crystal; space group; theory; remark; excess enthalpy over a mechanical mixture of P4/nmm SrInN and P4/nmm BaInN [meV per atom]
tetragonal In4Sr3BaN4; I4mm; AM05; doubtful: it includes the strain energy of another functional's geometry; 13.51